With PET-OMat-S (machine-learned potential), we obtain for TaNbP2 [Pc, monoclinic] a formation enthalpy of -0.95 eV per atom.